Simulation summary

According to r2SCAN+rVV10, the band of the C-C stretch of CH bonded to two C and Ru (mixed with the bend of CH bonded to two C and Ru; the higher in wavenumber of 2 such; 2 modes per cell) at the reacting site before the step O-Ru(C5H5)* + H2O → O-Ru(OH)* + CpH (earlier: RuCp2 binds at O-H and loses Cp as CpH) on α-cristobalite SiO2(101) with 4.9 single silanols per nm² (1.6 nm² cell) (remark: not checked against measurements) has a surface-normal component of the infrared intensity per cell of 0.6 km/mol.